Computed values

* monoclinic HfO2 (P21/c, monoclinic), Si(Hf) defect, total spin moment of 0 μB in the 0 charge state and 1 μB in the -1 charge state, with a metastable structure in the 0 charge state: HISS (remark: such values missed their lab check) vertical photoionization energy (electron release from charge -1) 3.57 eV